When BiITe (space group P3m1) (structure from r2SCAN with the rVV10 vdW correction) is calculated with r2SCAN+rVV10 with independent particles and r2SCAN+rVV10's gap (remark: at long wavelengths), the RI is 3.45 and the birefringence δ is 0.239.